First-principles data

[DFT-r2SCAN] Ta4N3 (I4/mmm, tetragonal), C bound to the N vacancy, the lowest of the inequivalent N sites (remark: not checked against measurements): log10 of the vacancy-to-host-atom ratio at which half of the carbon is trapped at 100 °C = -9.2, log10 of the vacancy-to-host-atom ratio at which half of the carbon is trapped at 400 °C = -5.5, log10 of the vacancy-to-host-atom ratio at which half of the carbon is trapped at 800 °C = -3.7